compound & space group & case & theory & calculated smallest direct gap [eV] \\
\hline
tetragonal CuGa$_2$AsS$_2$ & I$\bar{4}$m2 & - & r2SCAN meta-GGA & 0.397 \\
tetragonal Ba$_2$Sr$_2$P$_2$O & I4/mmm & - & r2SCAN meta-GGA & 0.932 \\
tetragonal ordered Mg$_{0.2}$Hg$_{0.8}$S$_{0.2}$Te$_{0.8}$ & I$\bar{4}$m2 & (001)-plane biaxial strain: +0.75% & B3PW91 & 0.631 \\
rhombohedral CsLaIn$_2$I$_6$ & R3 & - & HSE03 & 2.905 \\